Calculated properties

r²SCAN+rVV10 predicts that P6/mmm YGa2(10-11) on F-43m CdTe(110) (remark: this method failed a lab check: work of separation) has an interfacial work of separation of 0.91 J/m².
r²SCAN+rVV10 predicts that Pm-3m LaPb3(111) on P63/mmc InGaO3(0001) has a shortest interatomic distance across the interface of 2.40 Å and a potential step due to the interface dipole of -0.47 eV.
DFT (r2SCAN) gives an AlMg/amorphous ZrO2 gate stack (remark: a learned potential made the glass) a vacuum work function of the separated metal slab of 3.705 eV and a work of adhesion W_ad for rigid separation of 2.053 J/m².
DFT (r2SCAN) predicts that an Y3Cr/amorphous HfO2 gate stack (remark: a learned potential made the glass) has a vacuum work function of the separated metal slab of 3.041 eV.
HSE06 + spin-orbit coupling gives the interface of ZnTe0.0625Se0.9375 with Ge0.875Si0.125 (substrate: GaAs(110)) a VBO (ZnTe0.0625Se0.9375 relative to Ge0.875Si0.125) of -1.334 eV, a calculated band gap E_g of ZnTe0.0625Se0.9375 of 2.186 eV and a calculated band gap E_g of Ge0.875Si0.125 of 0.764 eV.
dielectric-dependent PBE0 predicts that amorphous Al0.9Ho0.1O1.5 on Si (remark: a learned potential made the glass; this method failed its lab check; 4f levels left out) has a calculated dielectric film band gap (E_g) of 7.108 eV.
r²SCAN with HSE06 band edges predicts that a film of Ni2Si on Ge(001) has a φ_Bn of 0.63 eV and a φ_Bp of 0.02 eV.
r²SCAN with HSE06 band edges gives a film of Ni2Si on GaN(0001) (remark: this method failed its lab check) a φ_Bn of 1.07 eV and a φ_Bp of 2.08 eV.